First-principles data

In2Sn2O7 (Fd-3m, #227)
functional: DFT-r2SCAN
remark: without LO-TO splitting
highest optical phonon frequency at Γ: 783 cm^-1

Ag4SeS (I4_1md, #109)
functional: r2SCAN+rVV10
remark: has imaginary modes; without LO-TO splitting
highest optical phonon frequency at Γ: 359 cm^-1

AuP (Imma)
functional: DFT-r2SCAN
remark: without LO-TO splitting
highest optical phonon frequency at Γ: 518 cm^-1

ZnGa2Te2Se2 (C2)
functional: r2SCAN+rVV10
remark: without LO-TO splitting
highest optical phonon frequency at Γ: 238 cm^-1

Ca5Nb4O15 (P-3m1)
functional: DFT-r2SCAN
remark: has imaginary modes; without LO-TO splitting
highest optical phonon frequency at Γ: 913 cm^-1

LaCuS2 (P2_1/c, #14)
functional: DFT-r2SCAN
remark: without LO-TO splitting
highest optical phonon frequency at Γ: 300 cm^-1

Ca6GaN5 (P6_3/mcm, #193)
functional: DFT-r2SCAN
remark: without LO-TO splitting
highest optical phonon frequency at Γ: 714 cm^-1

CsCl-type ScCd
functional: DFT-r2SCAN
remark: without LO-TO splitting
highest optical phonon frequency at Γ: 175 cm^-1